{"formula": "MgHgZnS3", "sg": "P3m1, no. 156", "case": "neutral Zn vacancy defect (site 2 of 2), 48-site supercell, all Δμ = 0 relative to the elemental phases", "xc": "r2SCAN+D3(BJ)", "formation energy [eV]": 4.27}
{"formula": "Cs2V5O13", "sg": "I4mm, no. 107", "case": "neutral O vacancy defect (site 1 of 4), 40-site supercell, all Δμ = 0 relative to the elemental phases", "xc": "DFT (PBEsol)", "formation energy [eV]": 4.17}
{"formula": "Ag2HgGeTe4", "sg": "I-4", "case": "neutral Ag vacancy (site 2 of 2), 32-atom cell, from the pure elements", "xc": "hybrid DFT (HSE06)", "formation energy [eV]": 1.12}
{"formula": "Ti2WRu", "sg": "P4/mmm", "case": "neutral W vacancy, 32-atom cell, from the pure elements", "xc": "DFT (r2SCAN)", "formation energy [eV]": 2.51}
{"formula": "Zr3Pd4Ge2Si2", "sg": "C2/m, no. 12", "case": "neutral Pd-on-Ge antisite defect, 33-site supercell, all Δμ = 0 relative to the elemental phases", "xc": "hybrid DFT (HSE06)", "remark": "doubtful: it includes the strain energy of another functional's geometry", "formation energy [eV]": 1.22}
{"formula": "Sr4GeS5", "sg": "I4", "case": "neutral Ge vacancy, 40-atom cell, from the pure elements", "xc": "DFT (r2SCAN)", "formation energy [eV]": 1.50}
{"formula": "NaCaLuH6", "sg": "P-6, no. 174", "case": "neutral Na-on-Ca antisite defect, 54-site supercell, all Δμ = 0 relative to the elemental phases", "xc": "MS0", "remark": "doubtful: it includes the strain energy of another functional's geometry", "formation energy [eV]": 3.94}
{"formula": "Zr4AlN3", "sg": "P6_3/mmc, no. 194", "case": "neutral N vacancy defect (site 1 of 2), 48-site supercell, all Δμ = 0 relative to the elemental phases", "xc": "r2SCAN+SOC", "formation energy [eV]": 3.75}
{"formula": "Ca6AuAg", "sg": "I4/mmm, no. 139", "case": "neutral interstitial Ar atom, 32-site supercell, all Δμ = 0 relative to the elemental phases", "xc": "DFT (r2SCAN)", "formation energy [eV]": 2.42}
{"formula": "LaPdGa", "sg": "P-6m2", "case": "neutral La vacancy, 36-atom cell, from the pure elements", "xc": "DFT (r2SCAN)", "remark": "doubtful", "formation energy [eV]": 3.93}
{"formula": "zinc-blende BePo", "case": "neutral native Po interstitial, Po-rich limit, 32-atom supercell", "xc": "LAK", "remark": "doubtful: it includes the strain energy of another functional's geometry", "formation energy [eV]": 6.86}
{"formula": "SrLaAg10", "sg": "Pmmm, no. 47", "case": "neutral Ag vacancy defect (site 2 of 5), 24-site supercell, all Δμ = 0 relative to the elemental phases", "xc": "DFT (r2SCAN)", "formation energy [eV]": 0.83}
{"formula": "Hf6RuAl2", "sg": "P-62m, no. 189", "case": "neutral Hf vacancy defect (13-fold site), 27-site supercell, all Δμ = 0 relative to the elemental phases", "xc": "vdW-DF3-opt2", "remark": "doubtful: it includes the strain energy of another functional's geometry", "formation energy [eV]": 2.99}
{"formula": "Sr3Ga3Al2", "sg": "P2_1/m, no. 11", "case": "neutral Ga vacancy defect (9-fold site), 32-site supercell, all Δμ = 0 relative to the elemental phases", "xc": "hybrid DFT (HSE06)", "remark": "doubtful: it includes the strain energy of another functional's geometry", "formation energy [eV]": 1.36}
{"formula": "In6GaAlN8", "sg": "Pm", "case": "neutral N vacancy (site 1 of 8), 32-atom cell, from the pure elements", "xc": "SCAN+rVV10", "remark": "doubtful: it includes the strain energy of another functional's geometry", "formation energy [eV]": 2.61}
{"formula": "Ir2Rh", "sg": "P4/mmm", "case": "neutral Ir vacancy (next to 12 Ir), 54-atom cell, Ir-rich", "xc": "hybrid DFT (HSE06)", "remark": "doubtful: it includes the strain energy of another functional's geometry", "formation energy [eV]": 2.37}
{"formula": "Ti5NbCN5", "sg": "P3m1, no. 156", "case": "neutral Ti vacancy defect (site 5 of 5), 48-site supercell, all Δμ = 0 relative to the elemental phases", "xc": "PET-MAD-S 1.6 (machine-learned potential)", "formation energy [eV]": 2.75}
{"formula": "elpasolite Cs2NaBiF6", "sg": "Fm-3m", "case": "neutral Cs vacancy, 30-atom cell, from the pure elements", "xc": "DFT (PBEsol)", "formation energy [eV]": 4.87}
{"formula": "In6GaAs5Sb2", "sg": "Cm", "case": "neutral In vacancy (site 6 of 6), 42-atom cell, from the pure elements", "xc": "PET-OMat-S (machine-learned potential)", "formation energy [eV]": 1.35}
{"formula": "H-type La2Si2O7", "case": "neutral La vacancy defect (site 2 of 4), 44-site supercell, all Δμ = 0 relative to the elemental phases", "xc": "PET-OMat-S (machine-learned potential)", "formation energy [eV]": 13.46}
{"formula": "Pt3TeS2Se3", "sg": "P3m1, no. 156", "case": "neutral Se vacancy defect (site 1 of 3), 36-site supercell, all Δμ = 0 relative to the elemental phases", "xc": "HSE06+D3(BJ)", "remark": "doubtful: it includes the strain energy of another functional's geometry", "formation energy [eV]": 2.00}
{"formula": "CdHgZn2Se4", "sg": "Pm, no. 6", "case": "neutral Se vacancy defect (next to 1 Cd, 2 Hg and 1 Zn), 32-site supercell, all Δμ = 0 relative to the elemental phases", "xc": "DFT (r2SCAN)", "formation energy [eV]": 1.37}
{"formula": "Y8SbTe4Se3", "sg": "R-3m, no. 166", "case": "neutral Se vacancy defect, 32-site supercell, all Δμ = 0 relative to the elemental phases", "xc": "rev-vdW-DF2", "remark": "doubtful: it includes the strain energy of another functional's geometry", "formation energy [eV]": 4.52}
{"formula": "ScNi2Zn", "sg": "P4/mmm", "case": "neutral Zn-on-Ni antisite, 32-atom cell, from the pure elements", "xc": "AM05", "remark": "doubtful: it includes the strain energy of another functional's geometry", "formation energy [eV]": 0.53}